First-principles data

crystal & case & method & remark & result \\
\hline
dissociation of the IrO(1,3-cyclohexadiene) adsorbate into Ir(1,3-cyclohexadiene)* and O* on Ir(211) & chd: 1,3-cyclohexadiene & harmonic transition-state theory on optB88-vdW//rev-vdW-DF2 & the same calculation in rev-vdW-DF2 missed its lab check on barriers; an adsorbate's ring lies on the surface, and has nearly left its metal; the saddle has no imaginary mode on a rigid slab & lg(k_fwd/s⁻¹) at 200 °C 9.4; lg(k_fwd/s⁻¹) at 300 °C 10.0; lg(k_fwd/s⁻¹) at 400 °C 10.4 \\
elementary step CH3CH2I* → CH2CH2I* + H* on the Ru(0001) surface precovered by 1.9 chd nm⁻² & 1.59 nm² cell, chd: 1,3-cyclohexadiene & harmonic transition-state theory on rev-vdW-DF2 & this method missed its lab check on clean surfaces' barriers; only an estimate, as no saddle converged; may be too fast, as any rise to the separated fragments isn't counted; a reactant or product has no intact minimum; further bonds break past the saddle & lg(k_fwd/s⁻¹) at 200 °C 3.3; lg(k_fwd/s⁻¹) at 300 °C 4.9; lg(k_fwd/s⁻¹) at 400 °C 6.0 \\
reaction MoHCp(CO)3* + O* → MoHCp(CO)2* + CO2* on Mo(110) precovered with 11.4 O per nm² & 1.75 nm² cell & harmonic transition-state theory on rev-vdW-DF2 & this method missed its lab check on clean surfaces' barriers; a bond is so stretched that an adsorbate may be little more than its pieces; it may split as it lands; the layer rearranges into a lower form than its reference; the layer has a lower arrangement that the search missed; the barrier may be far too high, as the path may not begin at the reactant's lowest pose; the layer rearranges into a higher form than its reference, and a lower one may exist; may be too fast, as any rise to the separated fragments isn't counted & base-10 logarithm of the per-site forward rate constant in s⁻¹ at 200 °C and unit coverages -16.8; base-10 logarithm of the per-site forward rate constant in s⁻¹ at 300 °C and unit coverages -11.6; base-10 logarithm of the per-site forward rate constant in s⁻¹ at 400 °C and unit coverages -7.9 \\
decomposition step of surface-bound cyclic C(CH3)(O)CHCHCHCH to cyclic C(CH3)(O)CHCCHCH plus adsorbed H on Rh(100) & - & harmonic transition-state theory on rev-vdW-DF2 & this method missed its lab check on barriers & lg(k_fwd/s⁻¹) at 200 °C 5.4; lg(k_fwd/s⁻¹) at 300 °C 6.8; lg(k_fwd/s⁻¹) at 400 °C 7.8; log10 kb (s⁻¹ per site, unit coverages) at 300 °C 9.1 \\
reaction Zr(N(CH3)2)2* → Zr(N(CH3)2)* + N(CH3)2* on Al-terminated D023-ZrAl3(110) & - & harmonic transition-state theory on r2SCAN+rVV10//rev-vdW-DF2 & the same calculation in rev-vdW-DF2 missed its lab check on barriers; a much lower path may exist; no saddle was found on the path & lg(k_fwd/s⁻¹) at 200 °C 1.2; lg(k_fwd/s⁻¹) at 300 °C 3.3; lg(k_fwd/s⁻¹) at 400 °C 4.8; log10 kb (s⁻¹ per site, unit coverages) at 300 °C 3.2 \\